- C6Br6 (P21/c), using the C6I6 cell parameters: rVV10 theoretical band gap 2.2 eV